v2-sregTM run on W2InYO8 in P-3m1 (remark: doubtful) finished: harmonic mean of the directional hole effective masses = 2.015 m₀
DFT-HSE06 run on Rb2KTcO4 in I-4 finished: theoretical bandgap energy = 2.2 eV
DFT-PBEsol run on Pb2Pt in Fm-3m finished: near-Fermi-level density of states (DOS, window half-width ≈ 0.2 eV) = 0.493 states/eV per atom, average Fermi velocity = 8.746 10⁵ m/s, polycrystalline shear modulus in the Voigt-Reuss-Hill approximation = 15.96 GPa, modulus of elasticity (Hill average) = 45.00 GPa, elastic modulus C11 = 122.3 GPa, elastic modulus C12 = 63.99 GPa
DFT-PBEsol run on GaBP2 in P-4m2, under 4 GPa (remark: doubtful: the gap is so narrow that the bands may be crossed or inverted) finished: theoretical bandgap energy = 0.1 eV